DFT results

1. monoclinic Mn$_{15}$CuSe$_{15}$At (space group Cm): HSE06 magnetization M 0.00 Bohr magnetons per atom
2. Sc4Hf3S12 (space group C2/m): r2SCAN+D4 magnetization M 0.00 Bohr magnetons per atom
3. LiMg2InTe4 (space group I-4): HSE06+D3 magnetization M 0.00 Bohr magnetons per atom
4. tetragonal AuPd$_{2}$Hf (space group I4/mmm): r2SCAN magnetization M 0.00 Bohr magnetons per atom
5. La3Co4Si2B2Br (space group Amm2): PBEsol magnetization M 0.00 Bohr magnetons per atom
6. tetragonal In$_{3}$Mg$_{2}$AgLi$_{2}$S$_{8}$ (space group P$\bar{4}$): r2SCAN magnetization M 0.00 Bohr magnetons per atom
7. rhombohedral IrInCs$_{2}$Te$_{2}$Se$_{2}$ (space group R$\bar{3}$m): r2SCAN+rVV10 magnetization M 0.00 Bohr magnetons per atom
8. orthorhombic AlGaMgON$_{2}$ (space group Cmc2$_{1}$): r2SCAN magnetization M 0.00 Bohr magnetons per atom